Simulation summary

- NiRu₃Y₂ [#166]: DFT-HSE06 calculated E_g 0.0 eV